Calculated properties

RPBE on r²SCAN geometries gives a single interstitial Y atom in a-W39Si23N38 (relaxed from the largest voids, mean over sites) (remark: the same calculation in r2SCAN missed its lab check; a learned potential made the glass; a lower path may be missing; the glass settled further at some sites; single hops understate the barrier to diffusion) a barrier of the easiest single hop of 2.39 eV.

PBEsol on r²SCAN geometries predicts that an extra Pt atom in amorphous Ta40W35Si25 (relaxed from the largest voids, mean over sites) (remark: the same calculation in r2SCAN missed its lab check; a learned potential made the glass; the glass settled further at some sites; single hops understate the barrier to diffusion) has a barrier of the easiest single hop of 1.36 eV and a solution energy at the easiest hop's saddle (against bulk Pt) of 0.99 eV.

DFT-r2SCAN predicts that a single interstitial Pt atom in a-TiB2 (relaxed from the largest voids, mean over sites) (remark: this method missed its lab check; a learned potential made the glass; the glass settled further at some sites; single hops understate the barrier to diffusion) has a barrier of the easiest single hop of 2.04 eV.

DFT-r2SCAN predicts that an extra Zr atom in amorphous Ru50Ti50 (relaxed from the largest voids, mean over sites) (remark: this method missed its lab check; a learned potential made the glass; single hops understate the barrier to diffusion) has a barrier of the easiest single hop of 1.31 eV.

PBEsol on r²SCAN geometries gives a single interstitial Sn atom in a-ZrB2 (relaxed from the largest voids, mean over sites) (remark: the same calculation in r2SCAN missed its lab check; a learned potential made the glass; other atoms move most in some hops; single hops understate the barrier to diffusion) a barrier of the easiest single hop of 3.32 eV and a solution energy at the easiest hop's saddle (against bulk Sn) of 5.00 eV.

DFT-r2SCAN predicts that a single interstitial Ta atom in a-Ru46W28N26 (relaxed from the largest voids, mean over sites) (remark: this method missed its lab check; a learned potential made the glass; some hops end in hardly any well; the glass settled further at some sites; single hops understate the barrier to diffusion) has a barrier of the easiest single hop of 1.41 eV and a solution energy at the easiest hop's saddle (against bulk Ta) of 0.46 eV.

DFT-r2SCAN predicts that a single interstitial La atom in a-Ni55W45 (relaxed from the largest voids, mean over sites) (remark: this method missed its lab check; a learned potential made the glass; single hops understate the barrier to diffusion) has a barrier of the easiest single hop of 2.41 eV.

PBEsol on r²SCAN geometries gives a single interstitial Sb atom in a-Ru50Zr50 (relaxed from the largest voids, mean over sites) (remark: the same calculation in r2SCAN missed its lab check; a learned potential made the glass; single hops understate the barrier to diffusion) a barrier of the easiest single hop of 1.23 eV.

DFT-r2SCAN gives a single interstitial Bi atom in a-Ta4N (relaxed from the largest voids, mean over sites) (remark: this method missed its lab check; a learned potential made the glass; single hops understate the barrier to diffusion) a barrier of the easiest single hop of 2.51 eV and a solution energy at the easiest hop's saddle (against bulk Bi) of 3.62 eV.

RPBE on r²SCAN geometries gives a single interstitial Ga atom in a-Ta50C25N25 (relaxed from the largest voids, mean over sites) (remark: the same calculation in r2SCAN missed its lab check; a learned potential made the glass; the glass settled further at some sites; single hops understate the barrier to diffusion) a barrier of the easiest single hop of 2.12 eV and a solution energy at the easiest hop's saddle (against bulk Ga) of 3.04 eV.

PBEsol on r²SCAN geometries gives a single interstitial K atom in a-W50Si20N30 (relaxed from the largest voids, mean over sites) (remark: the same calculation in r2SCAN missed its lab check; a learned potential made the glass; other atoms move most in some hops; single hops understate the barrier to diffusion) a barrier of the easiest single hop of 2.50 eV and a solution energy at the easiest hop's saddle (against bulk K) of 5.16 eV.

DFT-r2SCAN predicts that a single interstitial Sn atom in a-Ta4N (relaxed from the largest voids, mean over sites) (remark: this method missed its lab check; a learned potential made the glass; single hops understate the barrier to diffusion) has a barrier of the easiest single hop of 2.29 eV and a solution energy at the easiest hop's saddle (against bulk Sn) of 2.34 eV.

DFT-r2SCAN predicts that an extra La atom in amorphous Ni50Ta50 (relaxed from the largest voids, mean over sites) (remark: this method missed its lab check; a learned potential made the glass; single hops understate the barrier to diffusion) has a barrier of the easiest single hop of 1.77 eV.

PBEsol on r²SCAN geometries gives a single interstitial Ge atom in a-Ta39Al14N47 (relaxed from the largest voids, mean over sites) (remark: the same calculation in r2SCAN missed its lab check; a learned potential made the glass; other atoms move most in some hops; some hops don't start from their lowest state; single hops understate the barrier to diffusion) a barrier of the easiest single hop of 1.02 eV and a solution energy at the easiest hop's saddle (against bulk Ge) of 2.90 eV.

PBEsol on r²SCAN geometries predicts that an extra Y atom in amorphous Ta50N32O18 (relaxed from the largest voids, mean over sites) (remark: the same calculation in r2SCAN missed its lab check; a learned potential made the glass; other atoms move most in some hops; single hops understate the barrier to diffusion) has a barrier of the easiest single hop of 1.86 eV and a solution energy at the easiest hop's saddle (against bulk Y) of -0.65 eV.

DFT-r2SCAN gives a single interstitial Ge atom in a-NbN (relaxed from the largest voids, mean over sites) (remark: this method missed its lab check; a learned potential made the glass; the glass settled further at some sites; single hops understate the barrier to diffusion) a barrier of the easiest single hop of 2.03 eV and a solution energy at the easiest hop's saddle (against bulk Ge) of 3.31 eV.

RPBE on r²SCAN geometries predicts that a single interstitial V atom in a-Ta50N32O18 (relaxed from the largest voids, mean over sites) (remark: the same calculation in r2SCAN missed its lab check; a learned potential made the glass; other atoms move most in some hops; some hops don't start from their lowest state; single hops understate the barrier to diffusion) has a barrier of the easiest single hop of 0.93 eV.

RPBE on r²SCAN geometries gives a single interstitial B atom in a-Ta40W35Si25 (relaxed from the largest voids, mean over sites) (remark: the same calculation in r2SCAN missed its lab check; a learned potential made the glass; the glass settled further at some sites; single hops understate the barrier to diffusion) a barrier of the easiest single hop of 0.86 eV and a solution energy at the easiest hop's saddle (against bulk B) of 0.38 eV.

DFT-r2SCAN predicts that a single interstitial Na atom in a-Ru80P20 (relaxed from the largest voids, mean over sites) (remark: this method missed its lab check; a learned potential made the glass; other atoms move most in some hops; single hops understate the barrier to diffusion) has a barrier of the easiest single hop of 2.01 eV.

RPBE on r²SCAN geometries gives a single interstitial Au atom in a-Ru80P20 (relaxed from the largest voids, mean over sites) (remark: the same calculation in r2SCAN missed its lab check; a learned potential made the glass; other atoms move most in some hops; single hops understate the barrier to diffusion) a barrier of the easiest single hop of 1.50 eV.

PBEsol on r²SCAN geometries predicts that a single interstitial Y atom in a-Ru70Ta30 (relaxed from the largest voids, mean over sites) (remark: the same calculation in r2SCAN missed its lab check; a learned potential made the glass; single hops understate the barrier to diffusion) has a barrier of the easiest single hop of 1.93 eV.

DFT-r2SCAN gives an extra Sb atom in amorphous Ti35Al15N50 (relaxed from the largest voids, mean over sites) (remark: this method missed its lab check; a learned potential made the glass; other atoms move most in some hops; single hops understate the barrier to diffusion) a barrier of the easiest single hop of 2.60 eV and a solution energy at the easiest hop's saddle (against bulk Sb) of 4.31 eV.

PBEsol on r²SCAN geometries predicts that a single interstitial Hf atom in a-W39Si23N38 (relaxed from the largest voids, mean over sites) (remark: the same calculation in r2SCAN missed its lab check; a learned potential made the glass; the glass settled further at some sites; other atoms move most in some hops; some hops don't start from their lowest state; single hops understate the barrier to diffusion) has a barrier of the easiest single hop of 2.01 eV.

RPBE on r²SCAN geometries predicts that a single interstitial K atom in a-TiB2 (relaxed from the largest voids, mean over sites) (remark: the same calculation in r2SCAN missed its lab check; a learned potential made the glass; single hops understate the barrier to diffusion) has a barrier of the easiest single hop of 3.60 eV and a solution energy at the easiest hop's saddle (against bulk K) of 7.96 eV.

PBEsol on r²SCAN geometries gives a single interstitial B atom in a-Ti38B25N37 (relaxed from the largest voids, mean over sites) (remark: the same calculation in r2SCAN missed its lab check; a learned potential made the glass; single hops understate the barrier to diffusion) a barrier of the easiest single hop of 1.11 eV and a solution energy at the easiest hop's saddle (against bulk B) of 1.24 eV.

RPBE on r²SCAN geometries predicts that a single interstitial La atom in a-Ni50Zr50 (relaxed from the largest voids, mean over sites) (remark: the same calculation in r2SCAN missed its lab check; a learned potential made the glass; some hops end in hardly any well; other atoms move most in some hops; single hops understate the barrier to diffusion) has a barrier of the easiest single hop of 1.36 eV.

RPBE on r²SCAN geometries predicts that a single interstitial Au atom in a-W39Si23N38 (relaxed from the largest voids, mean over sites) (remark: the same calculation in r2SCAN missed its lab check; a learned potential made the glass; the glass settled further at some sites; single hops understate the barrier to diffusion) has a barrier of the easiest single hop of 2.06 eV and a solution energy at the easiest hop's saddle (against bulk Au) of 2.83 eV.

DFT-r2SCAN predicts that a single interstitial In atom in a-Ni50Zr50 (relaxed from the largest voids, mean over sites) (remark: this method missed its lab check; a learned potential made the glass; single hops understate the barrier to diffusion) has a barrier of the easiest single hop of 1.26 eV.

DFT-r2SCAN gives a single interstitial La atom in a-TiSi (relaxed from the largest voids, mean over sites) (remark: this method missed its lab check; a learned potential made the glass; some hops end in hardly any well; single hops understate the barrier to diffusion) a barrier of the easiest single hop of 2.17 eV and a solution energy at the easiest hop's saddle (against bulk La) of 3.14 eV.

PBEsol on r²SCAN geometries predicts that a single interstitial Be atom in a-Ti47N33O20 (relaxed from the largest voids, mean over sites) (remark: the same calculation in r2SCAN missed its lab check; a learned potential made the glass; the glass settled further at some sites; single hops understate the barrier to diffusion) has a barrier of the easiest single hop of 0.92 eV and a solution energy at the easiest hop's saddle (against bulk Be) of 0.57 eV.

PBEsol on r²SCAN geometries predicts that a single interstitial Hf atom in a-Ru50Ti50 (relaxed from the largest voids, mean over sites) (remark: the same calculation in r2SCAN missed its lab check; a learned potential made the glass; single hops understate the barrier to diffusion) has a barrier of the easiest single hop of 1.17 eV.

DFT-r2SCAN predicts that an extra Sn atom in amorphous Hf41Si11N48 (relaxed from the largest voids, mean over sites) (remark: this method missed its lab check; a learned potential made the glass; other atoms move most in some hops; single hops understate the barrier to diffusion) has a barrier of the easiest single hop of 1.17 eV and a solution energy at the easiest hop's saddle (against bulk Sn) of 2.59 eV.